Calculated properties

AK13 run on Hf2FePtSb2 in I-42d, -2.4% biaxial strain in the (001) plane (remark: doubtful) finished: electron effective mass = 2.23 m_e
DFT (PBEsol) run on IrCo2Pt2 in P4/n, lattice parameters set to IrCo2Ni2 values finished: calculated energy gap = 0.00 eV
PET-MAD-S 1.6+D3(BJ) (machine-learned potential) run on RaSnH6 in R-3 finished: B_0 = 28 GPa
DFT (PBEsol) run on Fe5CoNi2 in I4/mmm, (001)-plane biaxial strain: +1% finished: lattice parameter along the a axis = 3.474 Å, length of lattice vector c = 14.60 Å, D_calc = 8.588 g/cm³, mean nearest-neighbour (NN) spacing = 2.457 Å, minimum distance from Ni to its nearest neighbors = 2.457 Å, longest Ni bond length in the first coordination shell = 2.482 Å